First-principles data

1. O diffusion in bulk fcc Rh: DFT-PBEsol (remark: the same calculation in r2SCAN missed its lab check) diffusion activation energy Q, including any defect formation 1.48 eV
2. Cu in No. 225, substitutional-interstitial Al-O pair (Al on the Cu site), 108 atoms in the defect-free supercell: PBEsol on rescaled r2SCAN geometries (remark: not checked against measurements) binding energy of the lowest-energy configuration found (positive = attractive) 0.648 eV
3. wurtzite ZnO, N-Zn pair (N_{O}–Zn_{i}), charge +2, spin 1/2, about C1 symmetry, nucleus: O with 4 Zn at 1.94 to 1.99 Å, 3.18 Å from the atom with the most spin: PBEsol on HSE06 geometries isotropic ¹⁷O hyperfine constant A_iso -5.69 MHz, ¹⁷O dipolar hyperfine coupling T (A∥ = a_iso + 2T) -8.58 MHz, ¹⁷O nuclear quadrupole coupling e²Qq/h -0.57 MHz, net unpaired spin inside the atomic Voronoi polyhedron 0.052 electrons
4. dissociative electron capture by OH yielding O⁻ + H in the gas phase: r2SCAN-D4//ωB97X-D3(BJ) (remark: not checked against measurements) thermochemical onset at 0 K 2.94 eV
5. Si dangling bond (backed by two O and one Ge) near the interface of SiO2 on Ge(001), 1.1 Å into the amorphous SiO2 from interface 2, total charge 0, reaction: Si-H → bare Si + H in a nearby bond: DFT-r2SCAN (remark: one path at one site in one model; a route with other bond changes is lower; only H's modes are counted, with one too many at the saddle; the same calculation in HSE06 missed its lab check) change in forward barrier height due to zero-point energy, for hydrogen -0.102 eV, ΔZPE of the forward barrier for D -0.072 eV, zero-point contribution to the barrier of the back reaction with hydrogen -0.043 eV, zero-point vibrational energy correction to the reverse activation barrier, deuterium isotope -0.030 eV, zero-point energy of the products minus that of the reactants, with hydrogen -0.059 eV, change in reaction energy due to zero-point energy, deuterated -0.042 eV
6. an adlayer of atomic C on Ru(10-15), 1.35 nm² cell: r2SCAN+rVV10//rev-vdW-DF2 (remark: the surface itself rearranges; may be far too high, as forms that rebuild the surface were set aside) average formation energy per adsorbate with respect to CH4 and H2 gases, 14.0 adsorbates/nm² 2.12 eV
7. amorphous In-Ga-Zn oxide (In:Ga:Zn = 3:2:1), Ga atom (bonded to 4 O at 1.83 to 1.86 Å), defect-free, quenched sample 2: LAK on r2SCAN geometries (remark: such values missed their lab check; a learned potential made the glass; the sign means little, as η is near 1) nuclear quadrupole coupling constant C_Q of ⁷¹Ga -10.9 MHz
8. hydroxylated monoclinic HfO2(-111), with 2.3 terminal OH and 2.3 bridging OH per nm², C atom (bonded to H and 2 C, and to Hf of the surface) of intact adsorbed MgCp2, coverage 0.76 per nm²: PBEsol ΔSCF on r2SCAN+rVV10 geometries (remark: its lab check passed, but had no case like this; partly dissociated, with a bond stretched by over 18%) C 1s XPS peak position on a binding-energy scale zeroed at the adsorbate-free surface's vacuum level and calibrated with one measured line 288.57 eV